DFT results

When the (111) surface of TeCl (space group C2/m) is calculated with r2SCAN+rVV10, the surface energy is 0.21 J/m^2.